First-principles data

Formula	Symmetry	measured	Functional	Enthalpy of formation [eV per atom]
NaTiSe4	P21/c, No. 14	-	r2SCAN	-1.01
Fe2CoRh9	P4/mmm	-	r2SCAN	-0.06
Ca2RhSi2	C2/m, No. 12	-	r2SCAN	-0.76
VPd4Cu3	P4/mmm	-	r2SCAN	-0.21
Tl6SBr4	P4/mnc, No. 128	formation enthalpy = -791.3 kJ/mol, or -0.7456 eV/atom (298 K, EMF)	r²SCAN+rVV10	-0.82
Ba2H3At	P-3m1	-	r2SCAN	-0.98
Cr2Mn4Zn3N3	C2/c, No. 15	-	r2SCAN	-0.40
Sc4CoPd2	R-3m, No. 166	-	r2SCAN	-0.56
La2Ag2Zn	C2/m, No. 12	-	r2SCAN	-0.29
Fr2NaRh3F12	R-3m, No. 166	-	r2SCAN	-2.27
Ra(HF2)2	Fddd	-	r2SCAN	-2.74
Li3Sm3ZrSe8	R-3m, No. 166	-	r²SCAN+rVV10	-1.86
CsKMoF6	P-31c, No. 163	-	r²SCAN+U	-2.96
KCl2	C2/m, No. 12	-	r²SCAN+rVV10	-1.59
CsKFe2Cl8	C2/m, No. 12	-	r²SCAN+U+rVV10	-1.49
SrPd2P4	Fddd, No. 70	-	r2SCAN	-0.71
In3Sn5	Pmmm, No. 47	-	r2SCAN	0.15
CaTe2O5	Pbcn, No. 60	-	r2SCAN	-1.73
C20H8Cl2N4O4	P21/c	-	r²SCAN+rVV10	-0.16
Ba2Sr6RhIn	Fm-3m, No. 225	-	r2SCAN	-0.15
Co24Al5	I-43m, No. 217	-	r2SCAN	-0.10
hexagonal MnPtGa	P63/mmc, No. 194	-	r2SCAN	-0.66
Mg2Al2Te2Se3	P-3m1, No. 164	-	r²SCAN+rVV10	-1.04
ZrHSeI	R3m, No. 160	-	r²SCAN+rVV10	-1.14